With DFT (r2SCAN), we obtain for Mg2VN3 [Cmc21] a heat of formation of -1.2 eV per atom.

Calculations on Ca2BiBr [R-3m] with r²SCAN+rVV10 yield a magnetization M of 0.0 μ_B/atom.

Calculations on CuIn2Te3I [Cm] with hybrid DFT (HSE06) yield a calculated E_gap of 1.3 eV.

Calculations on MgIn2S4 [I-42m] with DD-RSH-CAM with spin-orbit coupling yield a calculated DD-RSH-CAM Eg(min. direct) − Eg(fundamental) of 0.00 eV.

Calculations on vacancy-ordered double perovskite Rb2HfCl6 [Fm-3m] with r²SCAN+rVV10 yield an elastic shear modulus of 10 GPa and a Young's modulus of elasticity of 25 GPa.

With DFT (r2SCAN), we obtain for chalcopyrite AgAlSe2 a magnetization M of 0.0 μ_B/atom.

With DFT (r2SCAN), we obtain for SrAg2Sn2 [I4/mmm] a ρ_calc of 7.00 g cm⁻³, a ΔE vs. competing phases of -13 meV per atom, a crystal binding energy relative to isolated atoms of 3.19 eV per atom and a total density of states (TDOS) at EF of 0.32 per eV per atom.

With DFT (r2SCAN), we obtain for chalcopyrite CuAlS2 a ρ_calc of 3.50 g cm⁻³, a ΔE vs. competing phases of -62 meV per atom and a crystal binding energy relative to isolated atoms of 4.32 eV per atom. Measurements on it find a density of 3.47 g/cm³ (chalcopyrite).

Calculations on Ba2BiCl [R-3m] with r²SCAN+rVV10 yield a volume of 40 Å^3/atom.

Calculations on TlYTe2 [R-3m] with DFT (r2SCAN) yield a high-frequency dielectric constant ε∞ (r2SCAN) of 8.87.

Calculations on vacancy-ordered double perovskite Rb2TiBr6 with r²SCAN+rVV10 yield an elastic shear modulus of 9 GPa and a Young's modulus of elasticity of 23 GPa.

Calculations on Rh5Ga2As [Pbam] with DFT (r2SCAN) yield a B0 of 204 GPa.